DFT results

Q: What does binary-encounter-Bethe (BEB) theory on Hartree-Fock orbitals with an ωB97M-V threshold give for gaseous ZnF2 (name: zinc difluoride) (remark: not checked against measurements)?
A: The total electron-impact ionization cross section at 15 eV is 0.0779 Å², the total electron-impact ionization cross section at 20 eV is 0.707 Å², the total electron-impact ionization cross section at 30 eV is 2.04 Å², the total electron-impact ionization cross section at 50 eV is 3.59 Å², the total electron-impact ionization cross section at 70 eV is 4.31 Å² and the total electron-impact ionization cross section at 100 eV is 4.71 Å².

Q: What does hybrid DFT (HSE06) give for the (O_i + Al_Si) complex in diamond cubic silicon (global-minimum configuration found for each charge state)?
A: The variation in defect formation energy with Fermi level at the top of the valence band, charge state -1, isotropic volume change of -1.5% is 150 meV, the variation in defect formation energy with Fermi level at the top of the valence band, charge state -1, isotropic volume change of +1.5% is -150 meV and the change in defect formation energy at -1% strain under uniaxial stress along [110] for charge state -1, most favorable orientation, Fermi level at the VBM is -60 meV.

Q: What does r2SCAN+rVV10 give for the reaction SiMe3* → SiMe2* + Me* (further dissociation; following SiMe3(NMe2) → SiMe3* + NMe2*; the grafted Si is bonded to three Ru of the surface) on bare Ru(0001) (1.01 nm² cell)?
A: The net charge of the reacting Ru atom from Bader analysis of the transition state is -0.04 e, the net charge of the reacting Si atom from Bader analysis of the transition state is 2.00 e and the net charge of the reacting C atom from Bader analysis of the transition state is -0.48 e.

Q: What does scalar-relativistic r2SCAN give for an isolated pair of neutral H and Al atoms (lowest electronic state found, positive if the Al end is positive)?
A: The dipole moment with the atoms 0.05 Å apart is -0.03 D, the dipole moment with the atoms 0.07 Å apart is -0.03 D, the dipole moment with the atoms 0.1 Å apart is -0.04 D, the dipole moment with the atoms 0.125 Å apart is -0.06 D, the dipole moment with the atoms 0.15 Å apart is -0.09 D and the dipole moment with the atoms 0.2 Å apart is -0.13 D.

Task: estimate the r2SCAN on HSE06 geometries result for the point defect Cl_C in 4H-silicon carbide (4H polytype, charge +2, spin 1/2, on the hexagonal site of C, about Cs symmetry, nucleus: Si with 3 C at 1.83 Å, 1 Cl at 2.50 Å and 3 Si at 2.62 to 2.63 Å, with the most spin).
Answer: spin density integrated over the atom's Voronoi cell 0.315 electrons

Q: What does binary-encounter-Bethe (BEB) theory on Hartree-Fock orbitals with an ωB97M-V threshold give for gaseous Mg(allyl) (name: (allyl)magnesium) (remark: not checked against measurements)?
A: The total electron-impact ionization cross section at 50 eV is 11.0 Å², the total electron-impact ionization cross section at 70 eV is 11.0 Å², the total electron-impact ionization cross section at 100 eV is 10.3 Å², the total electron-impact ionization cross section at 200 eV is 7.69 Å², the total electron-impact ionization cross section at 500 eV is 4.34 Å² and the total electron-impact ionization cross section at 1000 eV is 2.59 Å².

Q: What does DFT (LDA) give for C-substituted Pca2₁ HfO2, 3.12% of cation sites (0 GPa, one Hf31CO64 quasirandom supercell, lowest of the unconstrained ferroelectric switching paths found, 32 formula units) (remark: not checked against measurements)?
A: The energy barrier to polarisation reversal, ΔEb is 75.0 meV per formula unit.

Task: estimate the optB88-vdW//rev-vdW-DF2 result for the reaction CCN* → CN* + C* on Si-terminated NiSi2(111) (remark: not checked against measurements).
Answer: reaction energy with each species adsorbed separately 1.00 eV